Pt1 Se6 Sn2 (C2/m, monoclinic) by rev-vdW-DF2 => cell volume per atom 24.3 A^3/atom